Simulation summary

| crystal | system | theory | remark | energy change on going from the flat-lying to the heaped or upright form [eV] |
|---|---|---|---|---|
| a 4-atom Sn cluster on monolayer MoTe2 | unreacted with the surface | r2SCAN+rVV10 | this method missed its lab check | 0.72 |
| a 4-atom Ta cluster on bare rutile TiO2(110) | unreacted with the surface | r2SCAN+rVV10 | this method missed its lab check; rests on an intact structure that is metastable against reacting with the surface; depends on the slab's thickness | 2.33 |